At the PBEsol ΔSCF on r2SCAN+rVV10 geometries level, a surface Ru atom (bonded to O and 9 Ru, and to N of the adsorbate; 0.9 Å below the adsorbate-free surface's top heavy atom; one of 2 alike) beside the adsorbed product of the step Ti(NMe2)4 → Ti(NMe2)3* + NMe2* on Ru(0001) with one hcp-bound O atom per four top-layer Ru atoms (2×2 periodicity) (at a coverage of 0.99/nm²) (remark: its lab check passed, but had no case like this; the product may have lower forms) shows a core-level Ru 3d5/2 binding energy (from the Fermi level, calibrated to one measured line) of 280.17 eV and a core-level Ru 3d5/2 binding-energy shift (relative to the substrate's own line) of 0.17 eV.